First-principles data

1. Y5Sn3 (space group I4/mcm), (100) surface, 11.9 Å film: SevenNet-l3i5 (machine-learned potential) γ_surf 0.8 J/m^2
2. tetragonal Al4Ag5 (space group I4/mmm), (110) slab, 12.3 Å film: vdW-DF-cx (remark: doubtful: it includes the strain energy of another functional's geometry) γ_surf 1.3 J/m^2
3. orthorhombic Pt4Ti (space group Imma), (001) slab, 14.0 Å film: HSE (remark: doubtful: it includes the strain energy of another functional's geometry) γ_surf 1.9 J/m^2
4. RbCu2I3 (space group Pnma), (100) surface, 13.9 Å film: HSE12s (remark: doubtful: it includes the strain energy of another functional's geometry) γ_surf 0.1 J/m^2
5. CaLa2ZrO6 (space group P21/c), (010) surface, 6.0 Å film: r2SCAN+D3(BJ)-ATM γ_surf 1.2 J/m^2
6. rhombohedral AgIrLa2 (space group R-3m), (10-10) slab, 12.1 Å film: GGA-PBEsol (remark: doubtful: the cells may differ in a second way, such as a distortion that only some of them made, so their differences needn't come from the stated change) γ_surf 0.9 J/m^2
7. orthorhombic Rh3Zr3Hf2 (space group Immm), (100) slab, 6.8 Å film: HSE (remark: doubtful: it includes the strain energy of another functional's geometry) γ_surf 2.1 J/m^2
8. tetragonal SnSc3O (space group P4/mbm), (100) slab, 9.2 Å film: GGA-PBEsol γ_surf 1.4 J/m^2